Computed values

According to r2SCAN+rVV10, Ia-3 La$_2$O$_3$ (110)/P-3m1 MgBr$_2$ (0001) has a W$_{sep}$ of 0.24 J m⁻², a minimum interfacial distance of 3.26 Å and an interface dipole Δ of 0.08 eV.
According to r2SCAN+rVV10, P6$_3$/mmc AuSn (10-11)/R-3m CdCN$_2$ (11-20) (remark: this method failed a lab check: work of separation) has a W$_{sep}$ of 0.71 J m⁻².
At the r2SCAN+rVV10 level, F-43m TiCoSb(110) on I-42d CuGaSe2(101) shows a W$_{sep}$ of 1.35 J m⁻², a minimum interfacial distance of 2.28 Å and an interface dipole Δ of -0.52 eV.
According to r2SCAN+rVV10, NiAl(110) on MgB-ended MgB2(10−14) (aluminium diboride structure) has a W$_{sep}$ of 2.34 J m⁻², an interfacial work of adhesion (bounded above by 2γ of the metal) of 2.34 J m⁻², a contact angle θ of 80 ° and an equilibrium interfacial distance d$_0$ of 1.71 Å.
According to r2SCAN+rVV10, I4/mcm Fe2B(101) on Pm-3m CuAu3(100) has a W$_{sep}$ of 3.28 J m⁻², a minimum interfacial distance of 2.21 Å and a Φ(Fe$_2$B) − Φ(CuAu$_3$) of -0.75 eV.
At the r2SCAN+rVV10 level, P4/mmm BaNb$_4$O$_6$ (100)/Pmc2$_1$ ScAlN$_2$ (110) [wurtzite (10-10)] (remark: this method failed a lab check: work of separation) shows a W$_{sep}$ of 2.21 J m⁻².
At the r2SCAN+rVV10 level, Fm-3m NbN (100)/Fm-3m K$_2$O (111) (remark: this method failed a lab check: work of separation) shows a W$_{sep}$ of 0.38 J m⁻².
At the r2SCAN+rVV10 level, Mg(0001) on S-ended Ti2SC(0001) (211 MAX structure) shows a W$_{sep}$ of 2.11 J m⁻², an interfacial work of adhesion (bounded above by 2γ of the metal) of 1.33 J m⁻², a contact angle θ of 0 ° and an equilibrium interfacial distance d$_0$ of 1.96 Å.
At the r2SCAN+rVV10 level, Fm-3m LaN (100)/P-4m2 Ga$_2$AsP (100) [zincblende (110)] shows a W$_{sep}$ of 1.04 J m⁻², a minimum interfacial distance of 1.96 Å and an interface dipole Δ of -2.37 eV.
According to r2SCAN+rVV10, P6$_3$/mmc NiSb (10-10)/Pnma PdSi (011) has a W$_{sep}$ of 1.52 J m⁻², a minimum interfacial distance of 2.25 Å and a Φ(NiSb) − Φ(PdSi) of -0.12 eV.
According to r2SCAN+rVV10, R-3 ZnTiO3(0001) on Cmcm TlI(010) has a W$_{sep}$ of 0.58 J m⁻², a minimum interfacial distance of 2.67 Å and an interface dipole Δ of 0.48 eV.
According to r2SCAN+rVV10, P6$_3$/mmc LaSeF (10-10)/Pnma CaH$_2$ (001) has a W$_{sep}$ of 0.52 J m⁻², a minimum interfacial distance of 2.22 Å and an interface dipole Δ of 0.36 eV.